Computed values

SCAN+rVV10 predicts that Al2Ga4AsSb5 (P3m1) has a calculated gap between the highest occupied and lowest unoccupied levels of 0.000 eV.

r2SCAN gives a neutral vacant zinc site in ZnCd3S2Te2 (P3m1) (32 atoms/cell) a calculated gap between the highest occupied and lowest unoccupied levels of 0.000 eV.

r²SCAN+SOC predicts that a silicon substitutional on arsenic (site 1 of 2) in NbTaAsP (Cc) (substituted fraction x = 1/8) has a calculated gap between the highest occupied and lowest unoccupied levels of 0.000 eV.

HSE06+D3(BJ) gives a tin substitutional on tellurium (site 1 of 5) in In2Te5(I) (Cc) (10% Sn-doped) a calculated gap between the highest occupied and lowest unoccupied levels of 0.109 eV.

rev-vdW-DF2 predicts that Pt3BSi8P6 (P1) (widely separated impurity pair) has a calculated gap between the highest occupied and lowest unoccupied levels of 0.000 eV.

DD-PBE0 gives Ti substituting for Fe in LiFeW2O8 (C2/c) (1 in 4) (remark: not the ground state) a calculated gap between the highest occupied and lowest unoccupied levels of 0.000 eV, a net spin magnetic moment per cell of 14 μ_B and a largest local spin magnetic moment μ_spin of 3.954 μ_B.

DD-r²SCANH gives a neutral N vacancy (next to 3 Si) in GeSi5N8 (I-4) (28-atom cell) a calculated gap between the highest occupied and lowest unoccupied levels of 2.033 eV, a net spin magnetic moment per cell of 1 μ_B and a largest local spin magnetic moment μ_spin of 0.229 μ_B.

HSE06 predicts that a neutral gallium antisite on the zinc site (site 3 of 3) in GaZn3ScO6 (R3m) (33 atoms/cell) has a calculated gap between the highest occupied and lowest unoccupied levels of 0.000 eV.

LDA predicts that In3Sc5N8 (P4mm) has a calculated gap between the highest occupied and lowest unoccupied levels of 0.104 eV.

PBEsol predicts that a zinc substitutional on aluminum (next to 4 As) in Al2In3As4Sb (C2) (substituted fraction x = 1/6) has a calculated gap between the highest occupied and lowest unoccupied levels of 0.000 eV.

r2SCAN gives an arsenic substitutional on germanium in SnGeSi6 (P3m1) (substituted fraction x = 1/4) a calculated gap between the highest occupied and lowest unoccupied levels of 0.000 eV.

HSE06 predicts that Zn2Hg5Se2Te5 (Cm) has a calculated gap between the highest occupied and lowest unoccupied levels of 0.120 eV.

optB88-vdW predicts that Ga6InSb7 (P1) has a calculated gap between the highest occupied and lowest unoccupied levels of 0.023 eV.

PBEsol+D3(BJ)-ATM predicts that a neutral iridium antisite on the sodium site in IrRaNaH6 (F-43m) (36 atoms/cell) has a calculated gap between the highest occupied and lowest unoccupied levels of 0.000 eV.

PBEsol predicts that Ti substituting for In (next to 4 P) in In4AlP3Sb2 (I-4m2) (1 in 12) (remark: doubtful: it relaxed to a cell whose proportions differ from the given one's by over 8%) has a calculated gap between the highest occupied and lowest unoccupied levels of 0.000 eV.

HSE06+D3(BJ) gives a chlorine substitutional on sulfur (next to 2 Pt and 1 Zr) in Pt3ZrS3Se5 (Pm) (substituted fraction x = 1/6) a calculated gap between the highest occupied and lowest unoccupied levels of 0.000 eV and a calculated largest energy gap near the Fermi level of 0.226 eV.